crystal, system, theory, remark, forward barrier from the adsorbed state [eV], transition-state energy relative to the separated reactants [eV], energy barrier for the back reaction from the adsorbed product complex [eV]
single-silanol-terminated (101) surface of α-cristobalite SiO2 with a hydroxyl density of 4.9 nm⁻², "etch step (*O)SiF(CH3)2 + HCl(g) → *OH + SiClF(CH3)2(g) (HCl breaking the last Si-O back bond), 1.63 nm² surface cell", HSE06-D3(BJ)//r²SCAN+rVV10 with a CCSD(T) cluster correction, r2SCAN+rVV10 missed its lab check on barriers, 1.37, 0.99, 0.92